Computed values

1. Co3PtN (No. 63): DFT (r2SCAN) largest atom-resolved magnetic moment 1.81 μB, magnetic polarization J 0.00 T, abs((N_↑ − N_↓)/(N_↑ + N_↓)) at EF 0.00 %, E(lowest non-FM order) − E(FM) -42 meV per magnetic atom